At the r²SCAN ΔSCF on r²SCAN+rVV10 geometries level, a surface Cu atom (bonded to H and 9 Cu, and to Si of the adsorbate; 0.2 Å above the adsorbate-free surface's top heavy atom) beside the adsorbed product of the step SiH2* → SiH* + H* (earlier: SiH4 dissociates at its bond to H, then the fragment gives H to the face) on clean Cu(111) (coverage 1.14 per nm²) (remark: its lab check passed, but had no case like this; the product may have lower forms) shows a Cu 2p3/2 core-level binding energy relative to EF (calibrated against one experimental peak) of 932.71 eV, a Cu 2p3/2 core-level shift with respect to the substrate line of -0.10 eV, an initial-state Cu 2p3/2 chemical shift referenced to the substrate signal of -0.08 eV and a final-state contribution to the Cu 2p3/2 core-level shift relative to the substrate peak of -0.02 eV.